DFT results

CuN3 [I41/amd]
functional: r2SCAN+rVV10
density-of-states mass of conduction electrons: 0.50 m0
effective conduction band density of states (300 K): 8.9e+18 cm⁻³
energy difference between the first and second conduction bands: 0.48 eV
mh: 0.87 m0
mh* (DOS): 1.4 m0
effective density of states at the valence band edge at 300 K: 4e+19 cm⁻³

At2HY [P6_3/mmc]
functional: r2SCAN+rVV10
closest Y–H contact distance: 2.34 Å
closest Y–At contact distance: 3.21 Å

FrZnH3 [P21/c]
functional: r²SCAN
formation energy per atom: -0.2 eV per atom

KH2Br [Pmmn]
functional: HSE
calculated Eg^dir: 6.14 eV
calculated Eg (with SOC): 5.99 eV
calculated spin-orbit-corrected direct band-gap energy: 5.99 eV

AuGaMg [Pnma]
functional: r²SCAN
Ga quadrupolar coupling magnitude: 18.0 MHz
highest Ga NQR frequency: 9.66 MHz

AuMgZn [P-62m]
functional: r²SCAN
intraband plasma frequency: 6.03 eV
root mean square (RMS) electron velocity on the Fermi surface: 9.99 ×10⁵ m/s
resistivity–mean free path product (ρλ): 14.1 ×10⁻¹⁶ Ω m²
minimum unscreened plasma frequency: 5.89 eV
Drude plasma energy (maximum over directions): 6.31 eV
resistivity–mean free path product along the best axis: 12.6 ×10⁻¹⁶ Ω m²

In2SbTi5 [I4/mmm]
functional: r²SCAN
density of states at the Fermi level with spin-orbit coupling: 0.80 per eV per atom

AuSSe2Sn4 [P2/m], 119Sn nuclear gamma resonance (NGR) spectrum
functional: r2SCAN+rVV10
average Mössbauer isomer shift (IS) referenced to CaSnO3 or SnO2: 3.12 mm/s

Ca2Ge3Mg6 [P-62m]
functional: r²SCAN
closest Mg–Ge contact distance: 2.63 Å
closest Ca–Mg contact distance: 3.37 Å

As2Se3 [Pnma]
functional: r2SCAN+rVV10 shifted to the HSE06 gap
refractive index along the a axis at 589 nm: 3.97
refractive index along the b axis at 589 nm: 5.81
c-axis refractive index at 589 nm: 4.79
experimental value: As2Se3 (amorphous): refractive index 2.7775 (at 10000 nm, 298 K); As2Se3 (phase not stated): refractive index 2.9 (single crystal, at 20000 nm, along c)

C14H11ClN4O2S [P-1]
functional: r2SCAN+rVV10 shifted to the HSE06 gap
long-wavelength limit of the optical refractive index n∞: 1.88
high-frequency dielectric constant ε∞: 3.53
index of refraction at 589 nm: 1.96
Δn(λ → ∞): 0.172
refractive-index anisotropy at 589 nm: 0.216
Abbe number: 13

GaHS2 [Pna2_1]
functional: HSE
calculated energy gap: 3.8 eV

C2SSbV4 [P-6m2]
functional: r²SCAN
closest V–C contact distance: 2.04 Å
closest V–S contact distance: 2.44 Å
closest V–Sb contact distance: 2.84 Å

Tl2MgCr3F12 [R-3m]
functional: HSE
calculated single-spin-channel band gap: 6.90 eV

Cs5IrO6 [C2/m], 193Ir nuclear gamma resonance (NGR) spectrum
functional: r²SCAN
isomer shift at Ir nuclei with respect to a metallic Ir absorber: 1.34 mm/s

CaCu4In [F-43m]
functional: r²SCAN
closest Cu–Cu contact distance: 2.52 Å
closest Ca–Cu contact distance: 2.98 Å
closest Cu–In contact distance: 2.98 Å